Computed values

## BaGa$_2$Se$_4$ [Cccm, #66]
r²SCAN+rVV10 results
atomic volume: 28.6 Å³ per atom

## Li$_2$MgCl$_4$ [I$\bar{4}$2m, #121]
r²SCAN+rVV10 results
atomic volume: 23.0 Å³ per atom

## AgLaSe$_2$ [P2$_1$/c, #14]
r2SCAN meta-GGA results
density: 6.60 g/cm^3
decomposition energy ΔE$_d$ (compound minus competing phases): -14 meV atom⁻¹
energy of cohesion: 4.50 eV/atom

## Hf$_2$PS$_2$ [P6$_3$/mmc, #194]
r²SCAN+rVV10 results
density: 7.21 g/cm^3
energy of cohesion: 6.22 eV/atom
density of states at the Fermi energy: 0.356 per eV per atom

## Rb$_2$Bi$_2$(SeO$_3$)$_3$F$_2$ [Cm, #8]
r²SCAN+rVV10 results
calculated band gap E$_g$: 3.85 eV

## NaCuTe [P4/nmm, #129]
r²SCAN+rVV10 results
density: 5.37 g/cm^3
decomposition energy ΔE$_d$ (compound minus competing phases): 30 meV atom⁻¹
energy of cohesion: 3.16 eV/atom

## LiScPb [F$\bar{4}$3m, #216]
HSE06 hybrid DFT results
calculated band gap E$_g$: 1.06 eV

## BaHg2ZnTe4 [I-42m]
HSE06 hybrid DFT results
calculated band gap E$_g$: 0.00 eV